First-principles data

Task: estimate the DFT-PBEsol result for PtVHfS6 [P3m1].
Answer: highest spin magnetic moment among all atomic sites 1.433 μ_B

Q: What does DFT-r2SCAN give for 3R-GaCuO2 (at 7.5 gigapascals)?
A: The volume strain ε_V is -4.052 %.

Q: What does DFT-PBEsol give for In2Ga2BN5 [I-4m2]?
A: The hole effective mass (harmonic mean over directions) is 0.249 mₑ.

Task: estimate the DFT-PBEsol result for Ag2PdTi3 [P4/mmm].
Answer: volume 15.9 Å3/atom